rhombohedral Al₈As₃P₄Sb (space group #160) | SCAN (remark: doubtful: it includes the strain energy of another functional's geometry) | ΔE_mix vs. R3m Al₂PAs and R3m Al₂PSb 10.28 meV per atom